DFT results

r2SCAN+rVV10 run on P63/mmc MoS2(0001) on P63mc InN(11-20) finished: ideal work of separation (W_sep) = 0.468 J m⁻², shortest nearest-neighbor distance across the interface = 2.88 Å, interface dipole potential = -0.262 eV
r2SCAN+rVV10 run on film of V2C (110) [Pbcn] on SrS (100) [Fm-3m] (remark: this method failed a lab check: work of separation) finished: ideal work of separation (W_sep) = 1.64 J m⁻²
r2SCAN+rVV10 run on film of LiI (100) [Fm-3m] on CuInTe2 (001) [I-42d], coincidence cell 4 finished: ideal work of separation (W_sep) = 0.122 J m⁻², shortest nearest-neighbor distance across the interface = 3.62 Å, interface dipole potential = -0.182 eV
r2SCAN+rVV10 run on film of Ni (100) [Fm-3m] on PaN (100) [Fm-3m] finished: ideal work of separation (W_sep) = 3.78 J m⁻², shortest nearest-neighbor distance across the interface = 2.69 Å, contact potential difference Φ(Ni) − Φ(PaN) = 2.33 eV
r2SCAN+rVV10 run on film of CuBSe2 (110) [I-42d] on FeSi2 (010) [Cmce] finished: ideal work of separation (W_sep) = 1.06 J m⁻², shortest nearest-neighbor distance across the interface = 2.06 Å, interface dipole potential = 0.142 eV
r2SCAN+rVV10 run on film of BeTe (110) [F-43m] on GaN (110) [F-43m] finished: ideal work of separation (W_sep) = 1.13 J m⁻², shortest nearest-neighbor distance across the interface = 1.57 Å, interface dipole potential = 0.345 eV
r2SCAN+rVV10 run on film of In (101) [I4/mmm] on CuScS2 (11-20) [P3m1], coincidence cell 2 (remark: this method failed a lab check: work of separation) finished: ideal work of separation (W_sep) = 0.728 J m⁻²
r2SCAN+rVV10 run on F-43m ZnS(110) on I41/amd HfSiO4(101) finished: ideal work of separation (W_sep) = 0.980 J m⁻², shortest nearest-neighbor distance across the interface = 2.02 Å, interface dipole potential = 1.73 eV
r2SCAN+rVV10 run on film of LaOBr (001) [P4/nmm] on Ba2ZrO4 (001) [I4/mmm] finished: ideal work of separation (W_sep) = 0.335 J m⁻², shortest nearest-neighbor distance across the interface = 3.38 Å, interface dipole potential = 0.246 eV
r2SCAN+rVV10 run on film of CoSn2 (101) [I4/mcm] on Ba2PbO4 (001) [I4/mmm] (remark: this method failed a lab check: work of separation) finished: ideal work of separation (W_sep) = 0.904 J m⁻²
r2SCAN+rVV10 run on film of InSbS3 (001) [Pnma] on Al2Ge2O7 (100) [C2/c] finished: ideal work of separation (W_sep) = 0.173 J m⁻², shortest nearest-neighbor distance across the interface = 2.99 Å, interface dipole potential = -0.218 eV
r2SCAN+rVV10 run on Ni (111)/orthorhombic perovskite-structured SrSnO3 (001) interface (remark: this method failed a lab check: a work of adhesion's change between two substrates) finished: separation work = 1.97 J m⁻², Wad (capped at 2γ_metal) = 1.97 J m⁻², Young contact angle θY = 102 degrees
r2SCAN+rVV10 run on film of CaS (100) [Fm-3m] on RbLuS2 (10-11) [R-3m], coincidence cell 3 finished: ideal work of separation (W_sep) = 0.321 J m⁻², shortest nearest-neighbor distance across the interface = 2.93 Å, interface dipole potential = 1.19 eV
r2SCAN+rVV10 run on Fm-3m ScSe(100) on Fm-3m KF(100) (remark: this method failed a lab check: work of separation) finished: ideal work of separation (W_sep) = 0.162 J m⁻²
r2SCAN+rVV10 run on film of W (110) [Im-3m] on TiSi2 (010) [Fddd] finished: ideal work of separation (W_sep) = 4.37 J m⁻², shortest nearest-neighbor distance across the interface = 2.42 Å, contact potential difference Φ(W) − Φ(TiSi2) = 0.461 eV
r2SCAN+rVV10 run on I41/a CaWO4(001) on Fd-3m Gd2Ti2O7(100) finished: ideal work of separation (W_sep) = 1.31 J m⁻², shortest nearest-neighbor distance across the interface = 2.15 Å, interface dipole potential = 0.310 eV